monoclinic GeHf₂O₆ (#5), +3.6% (100) biaxial strain, out-of-plane dimension fixed by HSE06@PBE → theoretical VBM–CBM gap 5.85 eV
monoclinic ordered Ge₁.₅Si₁.₅N₄ (#6), (010)-plane biaxial strain: +1% by HSE06@PBE → theoretical VBM–CBM gap 4.66 eV
rhombohedral AlO₃Y (#167) by MS2 → theoretical VBM–CBM gap 5.45 eV
tetragonal AlNbO₄ (#115) by HSE06@PBE → theoretical VBM–CBM gap 4.32 eV